Formula  Method  Remark  Reaction enthalpy ΔH at T = 298 K [eV]
reaction Ru(C2H5)Cp(CO)2(g) + 7/2 N2H4(g) → Ru(s) + 7 HCN(g) + 2 CO(g) + 17/2 H2(g)  CCSD(T) with measured sublimation enthalpies  -  5.97
reaction Mo(PhMe)2(g) + 6 CH3CH2OH(g) → Mo(s) + 6 CH3CHO(g) + 7 C2H4(g)  ωB97M-V with measured sublimation enthalpies  this method missed its lab check  5.20